DFT results

Crystal  Case  Method  Remark  Bond length O-H [Å]  Shortest bond length O-La [Å]  Longest bond length O-La [Å]  Bond length O-Hf (to the adsorbate) [Å]  Hydrogen-bond length from H to its acceptor (donated to N) [Å]
hydroxyl-terminated hexagonal La₂O₃(0001) with a surface OH density of 10.0 nm⁻²  surface O atom (bonded to H and 3 La, and to Hf of the adsorbate; donating an H bond to N; 0.2 Å below the adsorbate-free surface's top heavy atom) beside the adsorbed product of the step O-Hf(NEtMe)3* + H2O → O-Hf(NEtMe)2(OH)* + HNEtMe (earlier: Hf(NEtMe)4 binds at O-H and loses NEtMe as HNEtMe), surface coverage 0.83 nm⁻²  r2SCAN+rVV10  one of several forms of this termination; the surface is metastable, as it has a lower form; the product may have lower forms  0.97  2.65  2.74  2.63  2.13